Calculations on ZrVN$_2$ (zirconium vanadium nitride) (P$\bar{6}$m2) with SevenNet-0 (machine-learned potential) yield a lowest zone-center optical phonon frequency (negative if imaginary) of 112.7 1/cm.